First-principles data

[DFT-r2SCAN] RhAl3 (P63/mmc) (remark: metallic, and in good metals electrons carry most of the heat): bulk over shear modulus = 2.16, longitudinal sound speed = 6.90 km/s, transverse sound speed = 3.69 km/s, mean sound speed = 4.13 km/s, Debye temperature = 496 K, minimum lattice thermal conductivity = 1.3 W/(m K)
[DFT-r2SCAN] HP2-S2Si: electron density of states mass = 1.8 m_e, effective density of conduction states at 300 K = 6e+19 per cm³, distance to the next conduction band = 0.00 eV, hole mass = 4.0 m_e, hole density of states mass = 6.7 m_e, effective density of valence states at 300 K = 4.3e+20 per cm³
[r2SCAN+rVV10] CaLaSe2 (I4_1/amd, #141): calculated band gap = 0.00 eV
[DFT-r2SCAN] Li3Ce3PaS8 (R-3m): net magnetic moment = 0.27 μB/atom